crystal  symmetry  system  method  remark  result
ScTiAg4 intermetallic  P4/mmm  -  SevenNet-l3i5 (machine-learned potential)  -  lowest optical phonon at the zone centre (negative if imaginary) 79.09 cm⁻¹
Ti4Mo4C3N5  P3m1  B substituting for N (site 3 of 5), 20% B  r²SCAN  -  lattice constant a 2.956 Å; lattice constant c 21.91 Å; mean distance from the doped site to its 6 nearest neighbours 2.243 Å; change in volume per atom 2.557 %
VMoC (vanadium molybdenum carbide)  P3m1  (11-20) face, 7.4 Å film  LDA  -  density of states within about 0.2 eV of the Fermi level 0.942 states/eV per atom
Pt3Cu4 intermetallic  C2/m  (100) face, 15.6 Å film  HSE06  -  density of states within about 0.2 eV of the Fermi level 0.345 states/eV per atom
MgSnSi2O6  -  freestanding sheet  PBEsol  doubtful  ionization potential 4.86 eV
Zn4SiGeO8  I-4  -  rigid-ion Morse (force field)  -  shear modulus (Hill average) 41.30 GPa; Young's modulus (Hill average) 112.6 GPa; highest zone-centre vibration of the computed cell 896.9 cm⁻¹; energy of mixing from Zn2SiO4 and Zn2GeO4 in the I-42d structure 4.748 meV/atom; Poisson's ratio (Hill average) 0.363; longitudinal speed of sound in a polycrystal 6.217 km/s
GeSb4S7  P-3m1  neutral vacant sulfur site (site 1 of 4), 36-atom cell, from the pure elements  HSE06  doubtful: it includes the strain energy of another functional's geometry  defect formation energy 0.66 eV
Sn2O3 (tin sesquioxide)  C2/m  freestanding sheet, 2 layers  r²SCAN+D3(BJ)  -  mean electron mass 0.50 electron masses
MgAg2SiTe2S2  C2  -  r²SCAN  -  mean distance from Te to its 4 nearest neighbours 2.736 Å; mean distance from S to its 4 nearest neighbours 2.439 Å
Nb5In2 intermetallic  C2/m  (100) face, 9.9 Å film  HSE06  -  density of states within about 0.2 eV of the Fermi level 0.630 states/eV per atom
PdZn3 intermetallic  I4/mmm  (100) face, 3.8 Å film  HSE06  doubtful  density of states within about 0.2 eV of the Fermi level 0.362 states/eV per atom
CaAlAsO  P63mc  (11-20) surface, 9.7 Å film  HSE06  -  mean distance to the nearest neighbour 2.023 Å; distance between the film's outermost nuclei 8.368 Å; shortest distance between two atoms 1.695 Å
Hf3MoC2Si2  P3m1  -  r²SCAN  -  lattice constant a 3.245 Å; lattice constant c 12.89 Å
SnGeSe2  Cm  neutral vacant selenium site (site 3 of 8), 48-atom cell  r²SCAN  doubtful: the cells may differ in a second way, such as a distortion that only some of them made, so their differences needn't come from the stated change  mean outward shift of the defect site's first shell of neighbours -0.142 Å; largest shift of a host atom 0.548 Å
Zn3CdSi4As8  C2  -  PET-OMat-S (machine-learned potential)  -  bulk modulus 64 GPa
CaMgTaN3 (calcium magnesium tantalum nitride)  P2_1/m  (100) face, 11.5 Å film  PBEsol  -  ionization potential 2.75 eV